Simulation summary

RbNdS₂ (112̄0) in R3̄m, rhombohedral (4.1 Å film) was studied in HSE06, where its net magnetic moment equals 0.75 μB/atom. Fe4Co5Al3 in Imm2 was studied in PBEsol+SOC, where its net magnetic moment equals 1.16 μB/atom. FeMoO₄Cl in P4/nmm, tetragonal was studied in optB88-vdW (remark: not the ground state), where its net magnetic moment equals 0.71 μB/atom. Mn₂Fe₄GeGa in Amm2, orthorhombic was studied in r²SCAN, where its net magnetic moment equals 1.82 μB/atom. beta-dinickel diphosphate was studied in vdW-DF-cx (remark: not the ground state), where its net magnetic moment equals 0.36 μB/atom. Within v2-sregTM, Pt₄NiGa (010) in Cmmm, orthorhombic (11.1 Å film) is found to have a net magnetic moment of 0.24 μB/atom. Within PBEsol, SrAgCrTe₃ (001) in P2₁/m, monoclinic (9.4 Å film) is found to have a net magnetic moment of 0.50 μB/atom. IrCo in R3̄m, rhombohedral was studied in HSE06, where its net magnetic moment equals 1.13 μB/atom.